crystal  system  method  remark  ground-state q<sub>Bader</sub>(Rh) [e]  final-state Bader charge of Rh, including the core-hole charge [e]
clean Rh(111)  surface Rh atom (bonded to 9 Rh, and to C and Al of the adsorbate; 0.2 Å above the adsorbate-free surface's top heavy atom; one of 2 alike) beside the adsorbed product of the step AlMe3 → AlMe2* + Me*, coverage 1.01 per nm²  r2SCAN on r2SCAN+rVV10 geometries  the product may have lower forms  -0.26  -0.32